First-principles data

formula, space group, method, volume [Å³/atom]
cubic B₂N₄Sr₃, "Pm3̄m, No. 221", r2SCAN, 16.5
PdAl3, P63/mmc, PBEsol, 16.0
Bi2ScO4I, P4/mmm, r2SCAN+rVV10, 17.2
orthorhombic InPdSb, "Cmce, No. 64", r2SCAN, 21.9
tetragonal O₃₃Ta₂₈, "P4/mmm, No. 123", r2SCAN, 13.7
LaAgBi10Ta4O28, P1, r2SCAN, 14.7
orthorhombic B₂MoO₆, "Pmn2₁, No. 31", r2SCAN, 12.3
orthorhombic Au₂Ca₂O₇, "Imma, No. 74", r2SCAN, 12.4